Relaxed structures from a DFT study of C on Si's site next to a vacancy of Si in SiC (P63mc); 4H polytype

They can include metastable forms, forms that only their symmetry keeps from distorting, and reference structures, such as a clean host or a free molecule. Many lattices were held, and may come from another functional. Learned potentials proposed many of the starting structures, and made any amorphous part.

A supercell with the defect (49 C and 46 Si atoms, charge -2, net moment 2 μB), relaxed in r2SCAN:
95
Lattice="9.2337 5.3311 0 -9.2337 5.3311 0 0 5.3311 10.0772" pbc="T T T"
Si 1.532 2.672 0.001
Si 4.611 2.688 0.008
Si -6.165 5.338 0
Si -1.543 8.004 0.015
C -1.549 2.635 1.842
C 1.533 2.666 1.896
C -6.158 5.331 1.897
C -3.081 5.327 1.884
C -0.005 5.323 1.889
C 3.075 5.329 1.897
C -4.624 7.994 1.897
C -1.536 7.987 1.899
C 1.536 7.993 1.889
C 4.618 7.996 1.897
C -0.026 10.663 1.854
C 6.163 5.309 2.034
Si -0.015 1.765 2.5
Si -4.609 4.435 2.528
Si -1.545 4.419 2.495
Si 1.54 4.447 2.525
Si 4.654 4.462 2.507
Si 6.154 7.045 2.492
Si -6.156 7.111 2.524
Si -3.079 7.109 2.517
Si -0.004 7.103 2.517
Si 3.088 7.103 2.517
Si -1.581 9.781 2.514
Si 1.523 9.777 2.5
C -1.536 4.436 4.396
C 1.523 4.449 4.437
C -6.161 7.109 4.419
C -3.076 7.111 4.411
C 0.009 7.103 4.409
C 3.086 7.112 4.419
C 6.161 7.125 4.422
C -4.64 9.764 4.43
C 1.544 9.775 4.404
C 4.64 9.791 4.439
C -0.004 12.429 4.407
C -1.513 9.739 4.453
Si 3.076 5.33 5.048
Si -7.703 7.998 5.042
Si -4.62 8.004 5.045
Si 1.546 7.999 5.035
Si 4.634 8.007 5.045
Si 7.69 7.995 5.037
Si 0.001 10.649 5.046
Si -3.075 10.656 5.007
Si 3.087 10.666 5.044
Si -0.027 5.344 5.054
Si -3.038 5.355 5.075
Si -1.531 7.967 5.062
C -4.616 8.003 6.918
C 1.55 8.007 6.924
C 4.639 8.03 6.927
C -3.067 10.642 6.92
C 0.002 10.644 6.934
C -6.181 10.677 6.936
C 3.112 10.669 6.92
C -1.53 13.327 6.92
C 1.525 13.351 6.932
C -2.901 5.438 6.998
C -0.14 5.425 6.965
C -1.528 7.822 6.967
C -1.494 6.253 7.54
Si 1.5 6.242 7.568
Si -3.072 8.843 7.556
Si -0.007 8.848 7.563
Si -6.151 8.891 7.57
Si 3.093 8.901 7.564
Si 6.199 8.94 7.584
Si -4.612 11.564 7.562
Si -1.54 11.55 7.561
Si 1.552 11.552 7.574
Si 4.67 11.574 7.621
Si -0.036 14.251 7.563
C -1.365 6.327 9.104
C 6.157 8.715 9.402
C -3.096 8.896 9.444
C 4.496 11.626 9.404
C 1.533 6.229 9.46
C -6.162 8.908 9.462
C -0.006 8.892 9.453
C 3.066 8.891 9.457
C -1.541 11.544 9.458
C 1.521 11.545 9.462
C -4.632 11.554 9.456
C -0.006 14.208 9.451
Si -0.046 5.329 10.013
Si -1.572 7.969 10.004
Si -3.088 10.664 10.067
Si -0.006 10.662 10.072
Si 3.117 10.684 10.069
Si 1.543 13.325 10.07
Si 4.615 13.289 10.071

A supercell with the defect (49 C and 46 Si atoms, charge -2, net moment 2 μB), relaxed in HSE06:
95
Lattice="9.2337 5.3311 0 -9.2337 5.3311 0 0 5.3311 10.0772" pbc="T T T"
Si 1.531 2.674 0.001
Si 4.605 2.685 0.009
Si -6.165 5.339 0
Si -1.539 8 0.017
C -1.549 2.634 1.841
C 1.533 2.666 1.897
C -6.158 5.332 1.899
C -3.081 5.328 1.884
C -0.006 5.322 1.889
C 3.074 5.329 1.898
C -4.624 7.994 1.898
C -1.536 7.987 1.9
C 1.536 7.994 1.889
C 4.617 7.997 1.898
C -0.027 10.663 1.854
C 6.163 5.308 2.037
Si -0.015 1.765 2.5
Si -4.61 4.435 2.528
Si -1.546 4.419 2.494
Si 1.54 4.448 2.526
Si 4.653 4.463 2.509
Si 6.153 7.045 2.493
Si -6.157 7.112 2.525
Si -3.08 7.108 2.517
Si -0.003 7.103 2.518
Si 3.087 7.103 2.517
Si -1.58 9.781 2.517
Si 1.523 9.777 2.5
C -1.536 4.436 4.395
C 1.521 4.449 4.438
C -6.161 7.11 4.42
C -3.077 7.111 4.411
C 0.009 7.103 4.409
C 3.086 7.112 4.419
C 6.161 7.126 4.422
C -4.642 9.764 4.431
C 1.544 9.776 4.404
C 4.642 9.792 4.441
C -0.004 12.429 4.407
C -1.512 9.738 4.455
Si 3.075 5.331 5.049
Si -7.703 7.998 5.043
Si -4.621 8.004 5.045
Si 1.546 7.999 5.035
Si 4.634 8.007 5.044
Si 7.69 7.995 5.036
Si 0.001 10.649 5.047
Si -3.076 10.655 5.003
Si 3.088 10.666 5.044
Si -0.028 5.344 5.055
Si -3.037 5.356 5.077
Si -1.531 7.965 5.063
C -4.617 8.003 6.918
C 1.55 8.008 6.925
C 4.64 8.031 6.927
C -3.067 10.64 6.918
C 0.002 10.643 6.935
C -6.184 10.678 6.937
C 3.113 10.67 6.921
C -1.53 13.327 6.919
C 1.523 13.353 6.933
C -2.89 5.445 7.002
C -0.151 5.431 6.968
C -1.528 7.811 6.969
C -1.494 6.252 7.53
Si 1.497 6.243 7.569
Si -3.071 8.841 7.555
Si -0.008 8.846 7.563
Si -6.151 8.891 7.571
Si 3.093 8.902 7.564
Si 6.2 8.942 7.577
Si -1.54 11.55 7.56
Si -4.612 11.564 7.562
Si 1.553 11.553 7.576
Si 4.671 11.576 7.624
Si -0.037 14.253 7.563
C -1.358 6.331 9.094
C 6.156 8.706 9.398
C -3.097 8.896 9.443
C 4.497 11.626 9.405
C 1.532 6.231 9.46
C -6.163 8.91 9.463
C -0.006 8.893 9.453
C 3.065 8.892 9.457
C -1.543 11.544 9.457
C 1.518 11.546 9.463
C -4.633 11.554 9.456
C -0.006 14.209 9.451
Si -0.044 5.33 10.013
Si -1.572 7.971 10.001
Si -3.089 10.664 10.067
Si -0.007 10.662 10.072
Si 3.117 10.688 10.067
Si 1.544 13.325 10.069
Si 4.612 13.288 10.069

A supercell with the defect (49 C and 46 Si atoms, charge -2, net moment 2 μB), relaxed in PBEsol:
95
Lattice="9.2337 5.3311 0 -9.2337 5.3311 0 0 5.3311 10.0772" pbc="T T T"
Si 1.53 2.667 0.002
Si 4.622 2.694 0.004
Si -6.161 5.338 0.001
Si 3.111 5.338 0.001
Si -1.551 8.014 0.009
Si 4.625 7.972 0.002
C -1.549 2.632 1.839
C 1.532 2.664 1.898
C -6.157 5.329 1.898
C -3.08 5.328 1.883
C -0.004 5.322 1.889
C 3.075 5.326 1.9
C -4.624 7.993 1.897
C -1.535 7.987 1.897
C 1.537 7.992 1.89
C 4.62 7.996 1.9
C -0.029 10.662 1.851
C 6.158 5.31 2.03
Si -0.016 1.763 2.501
Si -4.608 4.438 2.53
Si -1.544 4.416 2.492
Si 1.538 4.445 2.529
Si 4.652 4.458 2.511
Si 6.156 7.047 2.496
Si -6.156 7.11 2.523
Si -3.078 7.109 2.515
Si -0.005 7.102 2.517
Si 3.087 7.103 2.519
Si -1.58 9.779 2.515
Si 1.52 9.777 2.498
C -1.535 4.435 4.392
C 1.521 4.448 4.439
C -6.161 7.108 4.419
C -3.076 7.111 4.408
C 0.01 7.102 4.409
C 3.088 7.111 4.42
C 6.162 7.127 4.421
C -4.642 9.762 4.431
C 1.544 9.774 4.403
C 4.642 9.792 4.439
C -0.004 12.428 4.407
C -1.512 9.736 4.453
Si -7.703 7.996 5.042
Si -4.62 8.001 5.043
Si 1.545 7.998 5.035
Si 4.635 8.008 5.047
Si 7.691 7.996 5.039
Si 0.001 10.648 5.048
Si -3.075 10.656 5
Si 3.087 10.664 5.041
Si -0.028 5.343 5.058
Si 3.075 5.33 5.051
Si -3.036 5.354 5.073
Si -1.531 7.964 5.066
C -4.615 8 6.919
C 1.551 8.006 6.924
C 4.643 8.032 6.928
C -3.066 10.639 6.916
C 0.003 10.641 6.937
C -6.183 10.678 6.939
C 3.117 10.669 6.921
C -1.529 13.328 6.92
C 1.524 13.352 6.933
C -2.881 5.445 6.995
C -0.157 5.433 6.97
C -1.529 7.803 6.973
C -1.495 6.25 7.538
Si 1.493 6.24 7.571
Si -3.066 8.841 7.553
Si -0.011 8.842 7.564
Si -6.15 8.89 7.567
Si 3.093 8.898 7.564
Si 6.201 8.944 7.592
Si -4.609 11.565 7.563
Si -1.539 11.552 7.562
Si 1.554 11.552 7.572
Si 4.684 11.567 7.6
Si -0.036 14.255 7.563
C -1.377 6.32 9.091
C 6.156 8.75 9.408
C -3.092 8.899 9.443
C 4.503 11.623 9.402
C 1.534 6.223 9.463
C -6.155 8.899 9.462
C -0.006 8.89 9.454
C 3.065 8.886 9.457
C -1.535 11.548 9.458
C 1.533 11.544 9.462
C -4.629 11.556 9.456
C -0.001 14.206 9.451
Si -0.059 5.333 10.007
Si -1.571 7.955 9.998
Si -3.083 10.669 10.066
Si -0.004 10.66 10.072
Si 1.544 13.325 10.071

A supercell with the defect (49 C and 46 Si atoms, charge -2, net moment 2 μB), relaxed in RPBE:
95
Lattice="9.2337 5.3311 0 -9.2337 5.3311 0 0 5.3311 10.0772" pbc="T T T"
Si 1.531 2.668 0.002
Si 4.622 2.695 0.003
Si -6.161 5.337 0.001
Si 3.114 5.34 -0.001
Si -1.552 8.015 0.009
Si 4.625 7.967 0.001
C -1.549 2.633 1.841
C 1.533 2.665 1.898
C -6.157 5.329 1.898
C -3.08 5.328 1.884
C -0.004 5.322 1.889
C 3.076 5.326 1.9
C -4.623 7.994 1.897
C -1.536 7.988 1.898
C 1.537 7.992 1.89
C 4.62 7.996 1.9
C -0.029 10.662 1.852
C 6.159 5.312 2.014
Si -0.016 1.763 2.501
Si -4.608 4.437 2.53
Si -1.544 4.417 2.493
Si 1.539 4.446 2.528
Si 4.656 4.461 2.509
Si 6.155 7.044 2.496
Si -6.155 7.111 2.522
Si -3.079 7.11 2.515
Si -0.005 7.103 2.517
Si 3.088 7.103 2.519
Si -1.583 9.782 2.514
Si 1.521 9.777 2.499
C -1.535 4.435 4.393
C 1.522 4.449 4.439
C -6.161 7.109 4.418
C -3.076 7.111 4.409
C 0.009 7.102 4.409
C 3.088 7.111 4.419
C 6.162 7.126 4.421
C -4.641 9.763 4.43
C 1.544 9.775 4.404
C 4.642 9.792 4.439
C -0.004 12.428 4.407
C -1.513 9.738 4.451
Si -7.703 7.997 5.042
Si -4.62 8.002 5.043
Si 1.545 7.998 5.035
Si 4.635 8.007 5.046
Si 7.691 7.996 5.038
Si 0.001 10.649 5.047
Si -3.075 10.656 5.001
Si 3.087 10.665 5.041
Si -0.027 5.343 5.058
Si 3.075 5.33 5.05
Si -3.037 5.354 5.074
Si -1.532 7.966 5.065
C -4.616 8 6.92
C 1.55 8.006 6.925
C 4.641 8.031 6.928
C -3.066 10.64 6.916
C 0.002 10.642 6.937
C -6.182 10.677 6.939
C 3.116 10.669 6.922
C -1.53 13.328 6.921
C 1.525 13.351 6.933
C -2.889 5.441 6.995
C -0.151 5.429 6.97
C -1.53 7.81 6.972
C -1.498 6.249 7.541
Si 1.495 6.239 7.57
Si -3.067 8.843 7.554
Si -0.011 8.844 7.564
Si -6.15 8.89 7.568
Si 3.092 8.898 7.564
Si 6.199 8.943 7.592
Si -4.609 11.565 7.563
Si -1.54 11.552 7.562
Si 1.554 11.552 7.572
Si 4.681 11.566 7.604
Si -0.035 14.254 7.563
C -1.383 6.315 9.103
C 6.156 8.758 9.41
C -3.093 8.898 9.444
C 4.515 11.615 9.407
C 1.534 6.223 9.463
C -6.155 8.898 9.462
C -0.007 8.889 9.454
C 3.066 8.887 9.457
C -1.537 11.549 9.458
C 1.532 11.544 9.461
C -4.629 11.556 9.456
C -0.002 14.206 9.451
Si -0.056 5.331 10.01
Si -1.571 7.957 10.002
Si -3.084 10.668 10.066
Si -0.004 10.661 10.072
Si 1.544 13.324 10.071
